Calculated properties

single Ru atom adsorbed on Rh(110) / PBEsol (remark: functionals disagree on its spin) / distance to the nearest Rh atom (at the easiest hop's saddle): 2.33 Å / height above the clean surface's outermost atom (at the easiest hop's saddle): 1.06 Å / Bader charge (at the easiest hop's saddle): 0.13 e / magnitude of its Hirshfeld spin moment (at the easiest hop's saddle): 0.00 μB
lone ruthenium adatom on a pseudomorphic Rh monolayer film on Ir(111) / r²SCAN+rVV10 (remark: the added element's arrangement is assumed) / distance to the nearest Rh atom (at its lowest site): 2.45 Å / height above the clean surface's outermost atom (at its lowest site): 1.86 Å / Bader charge (at its lowest site): 0.25 e / magnitude of its Hirshfeld spin moment (at its lowest site): 2.58 μB